TiNbO4 (I-4m2), +0.8% uniaxial strain along [110] / GGA-PBEsol / density of states within about 0.2 eV of the Fermi level 0.628 states/eV per atom / spin polarisation near the Fermi level 49.71 % / largest spin moment on one atom 0.342 μB / energy relative to the unstrained cell 0.315 meV/atom / uniaxial stress, positive in tension 1.040 GPa